| formula | space group | case | functional | ionization potential [eV] |
|---|---|---|---|---|
| InAl3As4 | Cm | (010) surface, 8.2 Å film | LDA | 5.36 |